Ba2Ge5S12 (P1, #1); a learned potential, on a structure that the potential relaxed and DFT didn't; volume of the MLFF-optimized structure without DFT optimization: 23.55 Å³ per atom; formation energy from a machine-learning potential on its own relaxed structure without DFT relaxation: -0.891 eV/atom; energy relative to competing phases from a machine-learning potential, on a geometry optimized with the potential but not with DFT: 48 meV per atom
Tc2CoCaO6 (R3, #146); a learned potential, on a structure that the potential relaxed and DFT didn't; volume of the MLFF-optimized structure without DFT optimization: 11.15 Å³ per atom; formation energy from a machine-learning potential on its own relaxed structure without DFT relaxation: -1.796 eV/atom; energy relative to competing phases from a machine-learning potential, on a geometry optimized with the potential but not with DFT: 81 meV per atom
W2Y2O7 (Fd-3m, #227); a learned potential, on a structure that the potential relaxed and DFT didn't; volume of the MLFF-optimized structure without DFT optimization: 12.19 Å³ per atom; formation energy from a machine-learning potential on its own relaxed structure without DFT relaxation: -2.837 eV/atom; energy relative to competing phases from a machine-learning potential, on a geometry optimized with the potential but not with DFT: 188 meV per atom
CoMgGe2 (Cmcm, #63); a learned potential, on a structure that the potential relaxed and DFT didn't; volume of the MLFF-optimized structure without DFT optimization: 15.15 Å³ per atom; formation energy from a machine-learning potential on its own relaxed structure without DFT relaxation: -0.209 eV/atom; energy relative to competing phases from a machine-learning potential, on a geometry optimized with the potential but not with DFT: 49 meV per atom
CoScB (Pnma, #62); a learned potential, on a structure that the potential relaxed and DFT didn't; volume of the MLFF-optimized structure without DFT optimization: 11.91 Å³ per atom; formation energy from a machine-learning potential on its own relaxed structure without DFT relaxation: -0.506 eV/atom; energy relative to competing phases from a machine-learning potential, on a geometry optimized with the potential but not with DFT: 108 meV per atom
AsS2F6 (C2/m, #12); a learned potential, on a structure that the potential relaxed and DFT didn't; volume of the MLFF-optimized structure without DFT optimization: 15.61 Å³ per atom; formation energy from a machine-learning potential on its own relaxed structure without DFT relaxation: -1.747 eV/atom; energy relative to competing phases from a machine-learning potential, on a geometry optimized with the potential but not with DFT: 15 meV per atom
Pb2AgLiF6 (R3, #146); a learned potential, on a structure that the potential relaxed and DFT didn't; volume of the MLFF-optimized structure without DFT optimization: 14.49 Å³ per atom; formation energy from a machine-learning potential on its own relaxed structure without DFT relaxation: -2.196 eV/atom; energy relative to competing phases from a machine-learning potential, on a geometry optimized with the potential but not with DFT: 51 meV per atom
MoCu3O6 (R-3, #148); a learned potential, on a structure that the potential relaxed and DFT didn't; volume of the MLFF-optimized structure without DFT optimization: 10.87 Å³ per atom; formation energy from a machine-learning potential on its own relaxed structure without DFT relaxation: -1.014 eV/atom; energy relative to competing phases from a machine-learning potential, on a geometry optimized with the potential but not with DFT: 249 meV per atom
ditellurium chloride (Pnma, #62); a learned potential, on a structure that the potential relaxed and DFT didn't; volume of the MLFF-optimized structure without DFT optimization: 30.09 Å³ per atom; formation energy from a machine-learning potential on its own relaxed structure without DFT relaxation: -0.273 eV/atom; energy relative to competing phases from a machine-learning potential, on a geometry optimized with the potential but not with DFT: 18 meV per atom
BeLa2O4 (P21/m, #11); a learned potential, on a structure that the potential relaxed and DFT didn't; volume of the MLFF-optimized structure without DFT optimization: 12.95 Å³ per atom; formation energy from a machine-learning potential on its own relaxed structure without DFT relaxation: -3.498 eV/atom; energy relative to competing phases from a machine-learning potential, on a geometry optimized with the potential but not with DFT: 80 meV per atom
NdO5H7 (Pnma); a learned potential, on a structure that the potential relaxed and DFT didn't; volume of the MLFF-optimized structure without DFT optimization: 8.88 Å³ per atom; formation energy from a machine-learning potential on its own relaxed structure without DFT relaxation: -1.602 eV/atom; energy relative to competing phases from a machine-learning potential, on a geometry optimized with the potential but not with DFT: 62 meV per atom
CoBa2BO5 (P21, #4); a learned potential, on a structure that the potential relaxed and DFT didn't; volume of the MLFF-optimized structure without DFT optimization: 14.34 Å³ per atom; formation energy from a machine-learning potential on its own relaxed structure without DFT relaxation: -2.596 eV/atom; energy relative to competing phases from a machine-learning potential, on a geometry optimized with the potential but not with DFT: 57 meV per atom